At the HSE06 level, trigonal RbPt<sub>2</sub>IrSe<sub>6</sub> (space group P-31m) shows a calculated VBM–CBM gap of 1.87 eV.
According to r2SCAN, cubic LiMgRhSn (space group F-43m) has a modulus of elasticity in shear of 48 GPa and a Young modulus of 124 GPa.
According to r²SCAN+rVV10, tetragonal K<sub>2</sub>ScCuP<sub>2</sub> (space group P-4m2) has an average volume per atom of 23.0 Å³ per atom.
According to r²SCAN+rVV10, Si2Se3S (space group Cm) has a magnetic moment per atom of 0.00 μB/atom.
According to r2SCAN, monoclinic Sr<sub>3</sub>Al<sub>10</sub>Si<sub>2</sub> (space group C2/m) has a magnetic moment per atom of 0.00 μB/atom.
According to r2SCAN, monoclinic Zn<sub>24</sub>S<sub>23</sub> (space group Pm) has a bulk elastic modulus of 74 GPa.
According to r²SCAN+rVV10, cubic Ba<sub>2</sub>Pa<sub>2</sub>O<sub>7</sub> (111) (space group Fd-3m) (remark: may be polar) has an E<sub>surf</sub> of 1.30 J/m².
According to r2SCAN, orthorhombic HfZnGa<sub>5</sub>P<sub>7</sub> (space group C222) has a calculated density of 4.57 g/cm3 and a cohesive energy (E<sub>coh</sub>) of 3.78 eV atom⁻¹.
According to r2SCAN, the neutral point defect v<sub>O</sub> in monoclinic Li<sub>3</sub>AlHfO<sub>5</sub> (space group Cm) has a vacancy-induced change in total magnetic moment of 0.00 Bohr magnetons.
At the r²SCAN+rVV10 level, tetragonal Ni<sub>11</sub>Ge<sub>3</sub>S<sub>2</sub> (space group I4/mmm) shows a calculated density of 7.93 g/cm3, a cohesive energy (E<sub>coh</sub>) of 4.85 eV atom⁻¹ and a density of states at the Fermi energy of 0.318 per eV per atom.
According to r²SCAN+rVV10, triclinic LiVO<sub>3</sub>·H<sub>2</sub>O (space group P1) has a modulus of elasticity in shear of 28 GPa and a Young modulus of 74 GPa.
At the r2SCAN level, the (01-11) surface of Na4Ag4GaAl7O16 (space group P3m1) shows an E<sub>surf</sub> of 0.91 J/m².
At the r2SCAN level, tetragonal CaNi<sub>2</sub>Si<sub>2</sub> (space group I4/mmm) shows a calculated density of 4.69 g/cm3, a signed distance to the hull of all other phases (positive above) of -39 meV/atom, a cohesive energy (E<sub>coh</sub>) of 4.80 eV atom⁻¹ and a density of states at the Fermi energy of 0.54 per eV per atom.
According to r²SCAN+rVV10, tetragonal ZnAl<sub>2</sub>SnP<sub>4</sub> (space group I-4) has a bulk elastic modulus of 84 GPa.
At the r2SCAN level, Th3Ni8Ge8 (space group I4/mmm) shows a calculated density of 9.64 g/cm3, a signed distance to the hull of all other phases (positive above) of 66 meV/atom, a cohesive energy (E<sub>coh</sub>) of 5.10 eV atom⁻¹ and a density of states at the Fermi energy of 0.49 per eV per atom.
At the PBE0 level, monoclinic Y<sub>5</sub>GaSi<sub>6</sub>O<sub>21</sub> (space group C2) shows a magnetic moment per atom of 0.00 μB/atom.
According to r²SCAN0, monoclinic RbCa<sub>23</sub>BiZr<sub>3</sub>O<sub>32</sub> (space group Cm) has a signed distance to the hull of all other phases (positive above) of 31 meV/atom.
At the derived from HSE06, and from the study of self-trapping (r²SCAN, with the carrier's self-interaction removed), with any spin-orbit correction level, Na3LiGa3Ge3O12(OH) (space group R3c) shows a calculated conduction band minimum relative to the small hole polaron level, with any spin-orbit correction to E<sub>g</sub> of 2.00 eV.
At the r2SCAN level, the (0001) surface of Ti2OsIr2Ge2 (space group R3m) shows an E<sub>surf</sub> of 1.58 J/m².
At the r2SCAN level, orthorhombic CdZn<sub>2</sub>O<sub>3</sub> (space group Cmc2<sub>1</sub>) shows a calculated VBM–CBM gap of 0.68 eV.
At the r2SCAN level, tetragonal CoGa<sub>2</sub>Al<sub>2</sub> (space group P4mm) shows an average volume per atom of 16.9 Å³ per atom.
At the the study of doping limits (r²SCAN, against HSE06's band edges) level, triclinic Si<sub>3</sub>O<sub>6</sub>S (space group P1) shows an upper limit of the Fermi level under n-type doping, measured down from the CBM of 0.54 eV.
According to r2SCAN, tetragonal CoPdPt<sub>2</sub> (001) (space group P4/mmm) has an E<sub>surf</sub> of 1.72 J/m².
At the r²SCAN+rVV10 level, tetragonal Al<sub>2</sub>SbAs (space group P-4m2) shows an average volume per atom of 25.8 Å³ per atom.